Simulation summary

Q: What does PBEsol give for Mg2ScTiRh2Pt2 in P-42m (remark: doubtful: the cell and its end members may not have kept one structure)?
A: The ΔE_mix vs. P-42m MgScRhPt and P-42m MgTiRhPt is 11.91 meV atom⁻¹.

Q: What does PBEsol give for Pb incorporated on the In sublattice in HfTi2In in P4/mmm (1 out of 8)?
A: The ΔE_sub is 0.4 eV.

Q: What does r2SCAN give for the neutral Au vacancy in Ba5RhAu2 in Pbam (vs. pure elements, 32 atoms/cell)?
A: The defect formation energy is 1.7 eV.

Q: What does BLYP give for the (10-11) surface of Co2ZnSn4 in R-3m (10.8 Å film) (remark: doubtful: it includes the strain energy of another functional's geometry)?
A: The surface formation energy is 0.5 J/m2.

Task: estimate the r2SCAN result for Sr incorporated on the La sublattice in La3BiO6 in R-3 (1 out of 12).
Answer: cell spin magnetic moment 1 μ_B and highest spin magnetic moment among all atomic sites 0.135 μ_B

Task: estimate the HSE06 result for Na incorporated on the Al sublattice in chalcopyrite AgAlS2 (1 out of 8).
Answer: ΔE_sub 4.0 eV

Q: What does HSE06+D3 give for a sheet of Hf2SnSe5Te in Cm (2-layer-thick film)?
A: The mean distance to the closest neighbouring atom is 2.660 Å, the thickness between the outermost atoms is 9.877 Å and the average layer-to-layer distance is 6.530 Å.

Task: estimate the PBEsol result for P substituting for O (site 1 of 3) in Sr2ZnO3 in Pnma (1 in 24).
Answer: cell spin magnetic moment 1 μ_B and highest spin magnetic moment among all atomic sites 0.331 μ_B

Q: What does LDA give for 1T-TiSe2 in P-3m1?
A: The electronic density of states near the Fermi level (within about 0.4 eV) is 0.357 states/eV per atom.

Q: What does optB88-vdW give for a (010) film of Hf3Pd2NiGaAl2 (thickness ≈ 12 Å, indexed as {10-10} in the underlying hexagonal cell, Cu substituted for the outermost Pd)?
A: The electronic density of states near the Fermi level (within about 0.2 eV) is 0.626 states/eV per atom.

Task: estimate the AM05 result for the (010) surface of NaLiZnSe2 in C2/m (4.0 Å film) (remark: doubtful: it includes the strain energy of another functional's geometry).
Answer: surface formation energy 0.4 J/m2

Task: estimate the r2SCAN result for the neutral Ba vacancy in Ba2LuBiO6 in C2/m (vs. pure elements, 30 atoms/cell).
Answer: defect formation energy 9.8 eV

Q: What does TASK give for Ru incorporated on the Sb sublattice in chalcostibite CuSbS2 (1 out of 8)?
A: The calculated largest gap near EF is 0.529 eV and the calculated energy of the lowest unoccupied state relative to the highest occupied state is 0.000 eV.
Experiment gives undoped CuSbS2 (Pnma) a band gap of 1.5 eV (approximate).

Task: estimate the PBEsol result for SrYPt2P2 (11-20) in P-3m1 (6.1-Å-thick slab).
Answer: vacuum work function 4.0 eV

Q: What does PBEsol give for Al incorporated on the Fe sublattice in FeIrPt6 in C2/m (1 out of 4)?
A: The electronic density of states near the Fermi level (within about 0.4 eV) is 0.894 states/eV per atom, the DOS spin polarization near EF is 4.62 %, the cell spin magnetic moment is 13.74 μ_B and the highest spin magnetic moment among all atomic sites is 3.217 μ_B.

Task: estimate the vdW-DF-cx result for I substituting for Te in Y2TeS in R3m (1 in 13) (remark: doubtful: the average over energy may be far from the value at the Fermi level itself, and can even change the other way).
Answer: electronic density of states near the Fermi level (within about 0.4 eV) 0.389 states/eV per atom